DFT results

When MgAl2S4 (I-4) is calculated with r2SCAN meta-GGA, the density is 2.21 g/cm³, the energy above the convex hull of competing phases is 6 meV per atom and the E_coh is 4.35 eV per atom.